| Crystal | Space group | Case | Method | Remark | Density of states within about 0.2 eV of the Fermi energy [states/eV per atom] |
|---|---|---|---|---|---|
| zinc-blende GaBi | F-43m | on the lattice of GaSb | vdW-DF-C09 | - | 0.062 |
| SrAgSi3 | I4mm | - | DFT-PBE | - | 0.234 |
| CuZr | #221 | under biaxial strain of +2% in the (111) plane | LDA+SOC | doubtful: the average over energy may be far from the value at the Fermi level itself, and can even change the other way | 1.387 |
| ScTaO2 | #58 | - | DFT-PBEsol | - | 0.301 |